Calculated properties

harmonic transition-state theory on optB88-vdW//rev-vdW-DF2 run on *Ta(NH)I3 + *H → *Ta(NH)I2 + *HI step over N-terminated ε-phase TaN(10-11) (remark: the same calculation in rev-vdW-DF2 missed its lab check on barriers; probably too high; only an estimate, as no saddle converged; a reactant or product has no intact minimum) finished: log10 of the backward rate constant in site⁻¹ s⁻¹ at 300 °C and unit coverages = -4.4
DFT (r2SCAN) run on cation–anion codoped Pca2₁ Hf0.5Zr0.5O2 (Sc on 6.25% of cation sites, F on 3.12% of anion sites), stress-free boundary conditions, one quasirandom Hf15Zr15Sc2O62F2 simulation cell, whole-cell polarization switching that swaps polar and spacer layers (remark: not checked against measurements; another path to the same state is lower) finished: activation barrier for ferroelectric switching = 81.7 meV per formula unit
HSE06 on r2SCAN geometries run on amorphous In-Ga-Zn-O (In:Ga:Zn = 1:2:1), Ga atom (bonded to 4 O; 2.79 Å from the defect) at interstitial H (charge -1; as H on metal; nearest metals Ga at 1.6 Å, Ga at 2.4 Å, Ga at 2.7 Å, Ga at 2.8 Å and Zn at 3.4 Å) (remark: such values missed their lab check; a learned potential made the glass; usually not the lowest form at this charge) finished: ⁷¹Ga quadrupole coupling constant (C_Q) = 25.2 MHz
ωB97M-V//ωB97X-D3(BJ) run on gas-phase EI fragmentation pathway AsH2Br + e⁻ → AsH2 + Br⁺ + 2e⁻ (remark: not checked against measurements) finished: 0 K thermochemical limit for the reaction = 14.23 eV
r2SCAN+rVV10 run on SiMe3F adsorbed on fluorinated α-Al2O3(0001), with 15.3 bridging F per nm², coverage 0.73 per nm², intact finished: net charge of the adsorbed species by Bader partitioning = 0.01 e, adsorbate-induced shift of the vacuum level = -0.35 eV
ωB97X-D3(BJ) run on gaseous SiCl2Br⁺, singlet, cation of: bromodichlorosilyl radical finished: zero point energy (ZPE) = 0.150 eV
B2GP-PLYP-D3(BJ)//ωB97X-D3(BJ) run on the gas-phase dissociative electron attachment e⁻ + CH2ClBr → CH2Cl⁻ + Br (remark: not checked against measurements) finished: 0 K thermochemical limit for the reaction = 2.08 eV
RPBE//rev-vdW-DF2 run on the reaction CH2CHCHCH2* → CH2CHCHCH* + H* on Ru(0001) finished: Ea from the adsorbed reactant = 0.36 eV, TS energy vs. gas-phase reactant = -0.65 eV
transition-state theory on rev-vdW-DF2//r2SCAN+rVV10 run on OH-terminated amorphous InGaZnO4 (6.9 OH/nm²), reaction O-H* + ZnEt2 → O-ZnEt* + C2H6 (first ligand exchange), 1.16 nm² slab cell (remark: r2SCAN+rVV10 missed its lab check on barriers; one patch of a glass that a learned potential made) finished: log₁₀ of the first-order rate constant for reaction from the adsorbed state, in s⁻¹, at 100 °C = 7.0, log₁₀ of the first-order rate constant for reaction from the adsorbed state, in s⁻¹, at 200 °C = 8.3, log₁₀ of the first-order rate constant for reaction from the adsorbed state, in s⁻¹, at 300 °C = 9.0, log₁₀ of the first-order rate constant for reaction from the adsorbed state, in s⁻¹, at 400 °C = 9.6
r2SCAN+rVV10 run on one potassium atom on an unsupported InSe monolayer with one selenium vacancy on the upper side, deposited from above, final relaxed position (remark: this method missed its lab check) finished: atom height above the monolayer mid-plane = 4.59 Å
PBE0-D3(BJ)//ωB97X-D3(BJ) run on reaction Ru(C2H4)(CO)3(g) + e⁻ → Ru(CO)3⁻(g) + C2H4⁺(g) + e⁻ (remark: not checked against measurements) finished: 0 K thermochemical limit for the reaction = 9.96 eV
r2SCAN + Boltzmann transport with a constant relaxation time run on Ge4Na3Pt4 [I-43m], relaxed using the r2SCAN functional (remark: this method missed its lab check on Hall coefficients for a constant mean free path) finished: ordinary RH at 295 K (low-field limit, negative if electron-like) = 3.15 ×10⁻¹⁰ m³/C
DFT (r2SCAN) run on polar orthorhombic (Pca21) HfO2 with Al on 12.5% of the cation sites and compensating vacancies on 3.12% of the O sites, (111) film at -2% biaxial strain, one quasi-random Hf28Al4O62 cell, single domain, axis 1 the long one and 3 along the polarization as counted from fluorite (remark: not checked against measurements; a more distorted form of the stress-free polar phase is lower) finished: substrate-clamped piezoelectric constant d33,f in the out-of-plane direction = -4.83 pm/V
PBEsol ΔSCF on r2SCAN+rVV10 geometries run on pristine Mo(110), O atom (in C10H14CuO4; bonded to C, and to 2 Mo of the surface; O-C 1.45 Å, O-surface Mo 2.10 to 2.18 Å) of the adsorbed product of the step Cu(acac)2 → Cu(acac)* + acac*, at a coverage of 0.89/nm² (remark: not checked against measurements; the product may have lower forms) finished: ΔBE(O 1s) vs. O bonded to 2 H in gas-phase H2O, after adding the work function Φ of the adsorbate-free surface = -3.85 eV
LDA on r2SCAN+rVV10 geometries run on a free-standing (001) film of 5 cation layers cut from brookite (Pbca) TiO2, indexed on a 9.2 × 5.4 × 5.1 Å cell, bare (remark: not checked against measurements) finished: specific surface energy (mean of both faces) = 1.33 J m⁻², magnitude of the vacuum potential step across the slab = 0.00 eV
RPBE on rescaled r2SCAN geometries run on Ti2N [P42/mnm], O trapped at a vacancy of N, O next to 6 Ti, including the vacancy's formation, O taken from O2 gas, removed N referred to the pure element (remark: not checked against measurements) finished: heat of solution without zero-point correction = -1.39 eV, solution energy with zero-point vibrational energy (ZPVE) evaluated at the r2SCAN level = -1.35 eV
HSE06 on r2SCAN geometries run on amorphous In-Ga-Zn-O (In:Ga:Zn = 4:1:1), In atom (neighbours O at 2.07, 2.12, 2.21, 2.21, 2.25 and 2.37 Å; nearest metal Ga at 3.08 Å; 3.73 Å from the defect) at an O vacancy holding one H (charge 0; as H on metal; the missing O was bonded to 2 In, 1 Ga and 1 Zn; nearest metals Zn at 2.0 Å, In at 2.3 Å, In at 2.3 Å, Ga at 2.3 Å and Ga at 3.3 Å) (remark: a learned potential made the glass; it may ionize in a larger cell; this form is never the stable one in HSE06) finished: atomic s spin population ρs in the PAW sphere = 0.003 electrons, p-orbital spin population in the atom's PAW sphere = 0.000 electrons, d component of the site-projected spin magnetisation (PAW sphere) = 0.000 electrons
scalar-relativistic MP2 run on an isolated pair of neutral Cs and Bi atoms, lowest electronic state found, head-on collision, by centre-of-mass energy (remark: not checked against measurements) finished: closest-approach distance at 300 eV = 1.074 Å, closest-approach distance at 1000 eV = 0.800 Å, closest-approach distance at 3000 eV = 0.584 Å
ωB97M-V//PBE0-D3(BJ) run on gas-phase reaction Ge(NEtMe)4 + NH3 → Ge(NH2)(NEtMe)3 + HNEtMe (remark: not checked against measurements) finished: reaction enthalpy at 298 K = 10.9 kJ/mol, Gibbs free energy change of the reaction at 298 K and 1 bar = -6 kJ/mol, Gibbs free energy change of the reaction at 500 K and 1 bar = -19 kJ/mol, Gibbs free energy change of the reaction at 700 K and 1 bar = -31 kJ/mol
r2SCAN+rVV10 run on wurtzite GaN co-doped with Ca (12.5% of cation sites) and Hf (12.5% of cation sites), zero pressure, one Ga36Ca6Hf6N48 SQS finished: volume per cation = 24.89 Å3, c/a = 1.585, u_avg (wurtzite internal parameter) = 0.3843
rev-vdW-DF2 run on 3-layer stack of BN in Ab Bc Cb stacking, atomic planes listed from the bottom, A/B/C for anions and a/b/c for cations (remark: not checked against measurements) finished: mean on-site electrostatic potential of layer 2 with respect to that of layer 1 (layers labeled from the bottom) = 159.0 mV, mean on-site electrostatic potential of layer 3 with respect to that of layer 2 (layers labeled from the bottom) = -22.6 mV
DFT (r2SCAN) run on ScSi [Cmcm], oxygen interstitial (remark: not checked against measurements) finished: formation energy relative to the most stable O site in the extreme Sc-rich limit, where a native defect has zero formation energy = 1.40 eV, formation energy relative to the most stable O site in the extreme Si-rich limit, where a native defect has zero formation energy = 0.00 eV, formation energy above that of the most favorable O site, for chemical potentials at the middle of their allowed range = 0.00 eV
LAK run on full-Heusler HfNi2Sn [Fm-3m], relaxed using the r2SCAN functional finished: ballistic conductance per unit area across the (001) plane = 0.504 ×10¹⁵ S/m², ballistic conductance per unit area across the (110) plane = 0.522 ×10¹⁵ S/m², ballistic conductance per unit area across the (111) plane = 0.546 ×10¹⁵ S/m²
ωB97M-V//r2SCAN+rVV10 run on iPrOH adsorbed on amorphous SiO2 with 2.1 OSiMe3 and 2.1 OH per nm², adsorbed without dissociation, 0.69/nm² (remark: not checked against measurements; distant slab atoms move, so it may depend on the cell's size; one small patch, and a learned potential made the glass; the surface is metastable, as it has a lower form) finished: adsorption energy (negative if bound) = -0.88 eV
ωB97M-V/SMD//B3LYP-D4 run on the aqueous cleavage of the Si-O bond of Si(OH)2-O in the ring Si(OH)2O(SiH2O)4 (a cluster model of SiO2) by water, 3 further explicit waters, in pure water, associative path (remark: this method missed its lab check) finished: ΔE(IM3, adduct) relative to separated reactants = 10.6 kJ/mol, electronic energy of TS4 (Si–O bond cleavage) relative to the separated reactants = 13.8 kJ/mol, electronic energy ΔE of the product complex referenced to the free reactants = -35.5 kJ/mol
DFT (r2SCAN) run on B interstitial at the (101) twin boundary in MnP-type NiSi, one solute per 1.01 nm² of boundary area (remark: not checked against measurements) finished: ΔE_seg for the preferred segregation site, vs an interstitial site in bulk NiSi (<0 = bound) = -2.14 eV
r2SCAN+rVV10//rev-vdW-DF2 run on H2 adsorbed on O-precovered Rh(111) with 11.9 O atoms per nm², simulation cell of 1.01 nm² in the surface plane (remark: the same calculation in rev-vdW-DF2 missed its lab check on clean surfaces; it may split as it lands; the slab's lower magnetic state isn't used) finished: adsorption energy penalty vs. the clean surface (positive = weaker binding) = 0.35 eV
RPBE ΔSCF on r2SCAN+rVV10 geometries run on pristine TiN (100) facet, Si atom (in H9NSi3; bonded to 4 H and N, and to N of the surface) of reacted trisilylamine (rearranged), at a coverage of 0.86/nm² (remark: not checked against measurements; other products may be lower) finished: shift in Si 2p3/2 binding energy from that of Si bonded to 3 H and N in SiH3(NSi2H6) vapor, after adding the surface's pre-adsorption work function = -3.09 eV
ωB97M-V//r2SCAN+rVV10 run on amorphous HfO2 with 6.7 OH per nm², reaction MoOF4 → MoOF3* + F*, 1.19 nm² cell (remark: r2SCAN+rVV10 missed its lab check on barriers; a higher saddle may lie on the way; one patch of a glass that a learned potential made; other bonds change too) finished: transition-state energy referenced to the reactants at infinite separation = -1.39 eV
ωB97M-V//r2SCAN+rVV10 run on fluorinated wurtzite ZnO(10-10), with 11.9 F per nm², reaction Zn* + F* + Htfac(g) → Zn(tfac)* + HF(g) (tfac = trifluoroacetylacetonate) at a top Zn atom (originally bonded to 4 F and 1 O), 1.34 nm² cell (remark: not checked against measurements; the surface is metastable, as it has a lower form) finished: reaction energy of the ligand's uptake = -0.54 eV
HSE06 + Boltzmann transport with a constant mean free path run on Heusler Cu2ZrAl [Fm-3m], r2SCAN structure (remark: the same calculation in r2SCAN missed its lab check) finished: ordinary RH at 295 K (low-field limit, negative if electron-like) = -1.83 ×10⁻¹⁰ m³/C
PBE0-D3(BJ)//ωB97X-D3(BJ) run on the gas-phase dissociative electron attachment e⁻ + NbOCl2 → NbOCl + Cl⁻ (remark: not checked against measurements) finished: 0 K thermochemical limit for the reaction = 1.26 eV